Crystal  Space group  System  Method  Remark  Result  lab value
Al3 As4 P2 Sb3  #8  -  r2SCAN  doubtful: it includes the strain energy of another functional's geometry  E_form -0.20 eV atom⁻¹  -
Ga9 In3 S9 Se2 Te1  #157  -  MACE-MPA-0+D3(BJ) (machine-learned potential)  -  bulk modulus K 33 GPa  -
tetragonal hafnium oxide  -  (100) surface plane, t_film = 7.2 Å  HSE06@PBE  -  calculated E_g 5.58 eV  HfO2 (phase not stated): band gap 6.0 eV (gate dielectric)
tantalum (Ta)  #229  (110) surface plane, t_film = 7.0 Å  MS2  -  electronic density of states near the Fermi level (within about 0.2 eV) 1.262 states/eV per atom  -